{"compound": "amorphous oxide of In and Ga in the atomic ratio 1:5", "system": "Ga atom (bonded to 6 O at 1.88 to 2.24 Å), defect-free, melt-quenched sample 8", "method": "HSE06 on r²SCAN geometries", "remark": "such values missed their lab check; a learned potential made the glass", "quadrupole coupling C_Q of ⁷¹Ga [MHz]": -23.6}
{"compound": "Ga₂O₃ in the amorphous state", "system": "Ga atom (bonded to 4 O and 1 H; to 5 O without the defect; 1.92 Å from the defect) at an O vacancy holding one H (charge +1; as H on metal; the missing O was bonded to 3 Ga; nearest metals Ga at 1.9 Å, Ga at 2.0 Å, Ga at 2.4 Å, Ga at 2.8 Å and Ga at 3.6 Å)", "method": "HSE06 on r²SCAN geometries", "remark": "such values missed their lab check; a learned potential made the glass", "quadrupole coupling C_Q of ⁷¹Ga [MHz]": 23.1}
{"compound": "amorphous oxide of In and Ga in the atomic ratio 1:2", "system": "Ga atom (with a share of the trapped electrons; neighbours O at 1.87, 1.92 and 1.95 Å; nearest metal Ga at 2.49 Å; 3.81 Å from the defect) at interstitial H (charge -1; as a hydroxyl; nearest metals Ga at 2.4 Å, In at 2.6 Å, Ga at 2.7 Å, Ga at 2.8 Å and Ga at 3.1 Å)", "method": "r2SCAN", "remark": "such values missed their lab check; a learned potential made the glass; metals trap two of the electrons, and in HSE06 such forms are almost never as stable as charge +1; includes a lasting rearrangement of the glass", "quadrupole coupling C_Q of ⁷¹Ga [MHz]": -30.9, "field-gradient asymmetry η": 0.42}
{"compound": "amorphous oxide of Ga and Zn in the atomic ratio 5:1", "system": "Ga atom (bonded to 5 O; to 6 O without the defect; 3.87 Å from the defect) at an O vacancy holding two H (charge +2; as one H on metal and a hydroxyl; the missing O was bonded to 3 Ga; nearest metals Ga at 1.8 Å, Ga at 1.8 Å, Ga at 2.5 Å, Ga at 3.3 Å and Ga at 3.4 Å)", "method": "LAK on r²SCAN geometries", "remark": "such values missed their lab check; a learned potential made the glass", "quadrupole coupling C_Q of ⁷¹Ga [MHz]": 25.8}